First-principles data

HSE06 run on trigonal vanadium disilicide (space group P3₂12), bismuth-on-vanadium substitution (Bi_V), 1 in 9 finished: electronic density of states near the Fermi level (within about 0.4 eV) = 0.286 states/eV per atom
LDA run on trigonal In₃Sb₂ (10-10) (space group P-3m1), 4.2 Å film finished: workfunction = 4.38 eV
LDA run on monoclinic rhenium(III) iodide (space group P2₁/m) finished: calculated width of the largest electronic gap close to EF = 0.870 eV, calculated electronic gap between occupied and empty levels = 0.870 eV
r2SCAN run on Ti4SiC2S (space group Amm2) finished: electronic density of states near the Fermi level (within about 0.4 eV) = 0.358 states/eV per atom
r2SCAN run on tetragonal Mn₂Co₄SiGe (space group P4/mmm) (remark: doubtful: it includes the strain energy of another functional's geometry) finished: excess enthalpy over a mechanical mixture of Fm-3m MnCo₂Si and Fm-3m MnCo₂Ge = 1.388 meV per atom
PBEsol run on rhombohedral magnesium cyanamide (10-10) (space group R-3m), 6.6 Å film finished: workfunction = 4.66 eV
HSE06 run on orthorhombic Rb₂CdFCl₃ (010) (space group Immm), 12.9 Å film finished: calculated minimum vertical band gap = 4.878 eV
HSE06 run on hexagonal Zr₅Pb₃P (space group P6₃/mcm), sulfur-on-phosphorus substitution (S_P), 1 in 4 finished: substitution energy E_sub = -0.37 eV
r2SCAN run on monoclinic K₂Li₂HfSe₄ (space group C2/m), neutral vacant selenium site (Va_Se) (3-fold site), 27-atom cell finished: average outward displacement of the defect's nearest neighbors = 0.278 Å, greatest distance moved by any host atom = 0.457 Å
r2SCAN run on G-phase Ti₆Ni₇Al₁₆, neutral vacant titanium site (Va_Ti), 29-atom cell, from the pure elements finished: E_f = 2.80 eV
r2SCAN+SOC run on tetragonal Li₂TlAsS₄ (100) (space group I-42m), 13.2 Å film finished: IP = 6.19 eV
PET-OMat-S+D3(BJ) (machine-learned potential) run on monoclinic K₂AgAuS₂ (010) (space group C2/m), 9.5 Å film finished: specific surface energy = 0.33 J/m^2
HSE06 run on H2Cu3O2F4 (space group P21/c), neutral O vacancy, 44-atom cell, from the pure elements (remark: not the ground state; doubtful: it includes the strain energy of another functional's geometry) finished: E_f = 4.68 eV
TASK run on tetragonal FePt₄ (110) (space group I4/m), 13.0 Å film finished: workfunction = 4.83 eV
r2SCAN+rVV10 run on trigonal cobalt trichloride (space group P-31m), freestanding sheet, 4 layers finished: cleaving energy = 0.23 J/m^2
r2SCAN run on orthorhombic MoIr₂ (space group Pnma) finished: volume per atom = 14.5 Å^3/atom